Formula	Symmetry	Case	Method	Remark	Result
CoPd$_{5}$Ge$_{2}$Si	Pm, monoclinic	-	PBE	-	formation energy -0.4 eV/atom
Sr$_{3}$CaNb$_{2}$O$_{9}$	P-3m1, trigonal	-	PBE	-	hole mass (harmonic mean over directions) 1.684 m_e
HfP$_{2}$S$_{6}$	Fdd2, orthorhombic	+1% biaxial strain in the (001) plane	PET-MAD-S 1.6 (machine-learned potential)	-	volume 28 Å³/atom
K$_{2}$SnBr$_{3}$I$_{3}$	Fmm2, orthorhombic	-	r2SCAN	doubtful	hole mass (harmonic mean over directions) 0.862 m_e